(10-10) surface of AlN with one NH2 group bonded to each outermost aluminum and one hydrogen atom to each outermost nitrogen, band of the Al-N stretch of NH2 bonded to Al (mixed with the motion of the slab's own bonds; rock of NH2 bonded to Al; 5 modes per cell) at the reacting site after the step N-H* + HfCl4 → N-HfCl3* + HCl, supercell cross-section 0.9 nm²
functional: rev-vdW-DF2
remark: the product may have lower forms
harmonic wavenumber (intensity-weighted mean): 722 cm-1